Simulation summary

low-density amorphous structure of InGaZnO4 at 4.75 grams per cubic centimetre, O atom (bonded to 2 In and 1 Ga; 2.76 Å from the defect) at an O vacancy holding one H (charge -1; as H on metal; the missing O was bonded to 1 In, 1 Ga and 1 Zn; nearest metals In at 2.0 Å, Zn at 2.0 Å, Ga at 2.0 Å, Ga at 3.0 Å and Zn at 3.7 Å) | HSE06 on r2SCAN geometries (remark: such values missed their lab check; a learned potential made the glass; it may ionize in a larger cell; metals trap two of the electrons, and in HSE06 such forms are almost never as stable as charge +1) | ¹⁷O QCC (C_Q) 4.88 MHz